When the P–B complex (P<sub>Si</sub>–B<sub>Si</sub>) in beta-Si<sub>3</sub>N<sub>4</sub> (charge 0, C1 symmetry, local vibrational mode: the 2nd highest of 6, mostly of atoms other than the defect's P and B, in a phonon gap) is calculated with RPBE at r²SCAN's lattice (remark: its lab check passed, but had no case like this), the harmonic wavenumber is 819 cm-1. When gas-phase negative ion formation via e⁻ + IF<sub>4</sub> → IF<sub>3</sub> + F⁻ is calculated with CCSD(T)//ωB97X-D3(BJ) (remark: not checked against measurements), the thermochemical threshold energy at 0 K is -1.51 eV. When the gas-phase reaction ZnCl(NHEt) → ZnHCl + HN=CHMe is calculated with PBE0-D3(BJ) (remark: not checked against measurements), the activation enthalpy at 298 K (one step) is 167.9 kJ/mol and the activation entropy at 298 K and 1 bar (one step) is -12 J/(mol K). When the gas-phase reaction SiI3OCH(CH3)2 → CH3CHCH2 + SiI3OH is calculated with r²SCAN+rVV10//PBE0-D3(BJ) (remark: the same calculation in ωB97M-V missed its lab check on main-group barriers), the activation enthalpy at 298 K (one step) is 196.0 kJ/mol.